Computed values

Within r2SCAN, the 30° Shockley partial in cadmium(II) telluride (CdTe) (space group F-43m, no. 216) (Burgers vector b = 1/6⟨112⟩, ξ = ⟨110⟩, glide on (111), lowest-energy core configuration among those tried, dipole supercell, d_core–core = 22 Å) (remark: not checked against measurements) is found to have a shortest Cd-Te bond (at the Te core) of 2.76 Å and a longest Cd-Te bond (at the Te core) of 2.94 Å.